Computed values

Tc2GaLiO6 in R3 by r²SCAN+rVV10 → net moment 0.00 μB/atom
Al2ScP3 in Cmc21 by r²SCANh → net moment 0.00 μB/atom
Mn3O2F4 in P42/mnm by r²SCAN+U → net moment 0.00 μB/atom
FeTlO2 in I-42d by r²SCAN+U → net moment 0.00 μB/atom
LiSbSe2 in R-3m by r2SCAN → net moment 0.00 μB/atom
potassium hexafluoronickelate(III) in C2/m by r²SCAN+U → net moment 0.00 μB/atom
VBrCl2 in C2/m by r²SCAN+U (remark: the magnetic order is undecided) → net moment 0.50 μB/atom
ZnMn2Sr2P2O2 in I4/mmm by r2SCAN → net moment 0.00 μB/atom
TiLi3RbO4 in P-1 by r2SCAN → net moment 0.00 μB/atom
ordered MgTe0.25Se0.75 in P63mc by r²SCANh → net moment 0.00 μB/atom
Mn4ZrY in F-43m by r2SCAN → net moment 0.00 μB/atom
ZFO in R-3m by r²SCAN+U → net moment 0.00 μB/atom
Pd2Mn2Rb3F12 in Cmmm by r²SCAN+U → net moment 0.00 μB/atom
TlNaK2F6 in Fm-3m by r2SCAN → net moment 0.00 μB/atom
tetragonal potassium hexafluoroantimonate(V) in P42/mcm by r2SCAN → net moment 0.00 μB/atom
WZnRa2O6 in P63mc by r2SCAN → net moment 0.00 μB/atom
CdBe2As2 in P-3m1 by r2SCAN → net moment 0.00 μB/atom
LiIrB in P63/mmc by r2SCAN → net moment 0.00 μB/atom
AgRbCs2I4 in I-42m by r²SCAN+rVV10 → net moment 0.00 μB/atom
ordered K0.5Na0.5OsO3 in Imma by r2SCAN → net moment 0.01 μB/atom
RbNaHfTe3 in C2/c by r²SCAN+rVV10 → net moment 0.00 μB/atom
GaSc2CaC in P4/mmm by r2SCAN → net moment 0.00 μB/atom
TlAgF6 in P-1 by PBEsol → net moment 0.00 μB/atom
MnFe2Ni4Sb4 in P-42m by r2SCAN → net moment 1.00 μB/atom
VRbS2 in C2/c by r²SCAN+rVV10 → net moment 0.00 μB/atom
HfSi in Pm-3m by r2SCAN → net moment 0.00 μB/atom
CoSr2O3Cl in P4/nmm by PBE → net moment 0.00 μB/atom
rubidium tetrachloropalladate in P4/mmm by HSEsol → net moment 0.00 μB/atom
Au2LuGd in Fm-3m by r2SCAN → net moment 0.00 μB/atom
PtCoF6 in R-3 by r2SCAN → net moment 0.38 μB/atom
dithallium telluride in Fm-3m by r²SCAN+rVV10 → net moment 0.00 μB/atom
HfPt4 in P4/mmm by r2SCAN → net moment 0.00 μB/atom